Calculated properties

formula, symmetry, system, theory, remark, density of states within about 0.4 eV of the Fermi level [states/eV per atom]
In4Te3, R-3m, -, r2SCAN, -, 0.406
Sr2Ag5Zn5, P6mm, "Pd substituting for Ag (6-fold site), 20% Pd", LDA, doubtful, 0.476